gas-phase reaction LaCl3(SMe2) → LaCl3 + Me2S
functional: PBE0-D3(BJ)
interatomic distance from lanthanum to the sulfur atom of the leaving ligand in the reactant: 2.961 Å
total bond order to the leaving ligand (Wiberg-Mayer analysis): 0.47
relaxed force constant of the cleaved bond, before cleavage: 55 N/m
net charge on the dissociating ligand in the undissociated reactant from Bader analysis: 0.11 e
D_e to unrelaxed fragments: 114 kJ mol⁻¹